LiNbO3-type MgTiO3 (space group R3c), -1% biaxial strain in the (0001) plane | HLE16 | direction-averaged hole mass mh (harmonic mean): 2.327 m_e
C5H4N2O3Te2 (space group P-1) | rVV10 (remark: doubtful) | direction-averaged hole mass mh (harmonic mean): 1.708 m_e
WSBr2I2 (space group P1) | MS-B86bl | direction-averaged hole mass mh (harmonic mean): 5.702 m_e
C10H2I2O2S2 (space group P21/c), P = 4.5 GPa | MS-PBEl | direction-averaged hole mass mh (harmonic mean): 1.460 m_e
C14H9I (space group Pnma), P = 1.5 GPa | HSE06+D3(BJ) (remark: doubtful) | direction-averaged hole mass mh (harmonic mean): 2.360 m_e
C6H2Br2N2O (space group P212121), P = 2 GPa | r2SCAN+D3(BJ)-ATM (remark: doubtful) | direction-averaged hole mass mh (harmonic mean): 5.825 m_e
PbCd3SeTe3 (space group Pmm2) | WC (remark: doubtful) | direction-averaged hole mass mh (harmonic mean): 0.886 m_e
Na2LiSbS4 (space group I-4) | r2SCAN (remark: doubtful: it relaxed to a cell whose proportions differ from the given one's by over 8%) | direction-averaged hole mass mh (harmonic mean): 5.795 m_e
Zn2Cd2SSeTe2 (space group Amm2) | PBEsol+D3(BJ) (remark: doubtful: the differences between the cells may be largely numerical noise or rounding) | direction-averaged hole mass mh (harmonic mean): 0.181 m_e
ZnCdSn4O6 (space group Pm) | GAM | direction-averaged hole mass mh (harmonic mean): 1.567 m_e
Zn2Cd6S7Se (space group P3m1) | TASK | direction-averaged hole mass mh (harmonic mean): 0.601 m_e
FePb2TaO6 (space group I4/m) | PBEsol (remark: not the ground state; doubtful: the gap is so narrow that the bands may be inverted) | direction-averaged hole mass mh (harmonic mean): 0.786 m_e
ordered Ga0.8Al0.2Sb (space group Cm) | TPSS (remark: doubtful: the gap is so narrow that the bands may be inverted) | direction-averaged hole mass mh (harmonic mean): 0.047 m_e
ZrGeSiN4 (space group Imma), +1% biaxial strain in the (001) plane | PBEsol (remark: doubtful: the gap is so narrow that the bands may be inverted) | direction-averaged hole mass mh (harmonic mean): 0.723 m_e
Na2PtS2 (space group Immm), under uniaxial strain of -1.6% in the [010] direction | PBEsol | direction-averaged hole mass mh (harmonic mean): 1.077 m_e | strain energy: 1.301 meV/atom | uniaxial stress (tension positive): -1.191 GPa
MgGeO3 (space group P21/m), at 4 GPa | rev-vdW-DF2 (remark: doubtful) | direction-averaged hole mass mh (harmonic mean): 4.700 m_e
CS2 (carbon disulfide) (space group Pbcn), P = 0.5 GPa | rVV10 | direction-averaged hole mass mh (harmonic mean): 0.927 m_e
B2AsP (space group P-4m2) | mBJ | direction-averaged hole mass mh (harmonic mean): 0.308 m_e
Ba2SiO4 (barium orthosilicate) (space group P21/m), (100) biaxial strain, ε = -2.4% | PBEsol (remark: doubtful: two programs disagree under PBEsol) | direction-averaged hole mass mh (harmonic mean): 5.795 m_e
BaTiS4 (space group C2/c), -1% biaxial strain in the (100) plane | PBEsol (remark: doubtful) | direction-averaged hole mass mh (harmonic mean): 1.022 m_e
C24H16S2 (space group P21/c), P = 2 GPa | r2SCAN+D3(BJ)-ATM | direction-averaged hole mass mh (harmonic mean): 2.264 m_e
AlInTa2O8 (space group Cm) | PBEsol | direction-averaged hole mass mh (harmonic mean): 2.853 m_e
C4Br2F6Te (space group C2/c), cell parameters taken from C4Cl2F6Te | r2SCAN+D3(BJ) | direction-averaged hole mass mh (harmonic mean): 1.987 m_e
MgHgGe2P4 (space group I-4) | PBEsol+D3 | direction-averaged hole mass mh (harmonic mean): 0.259 m_e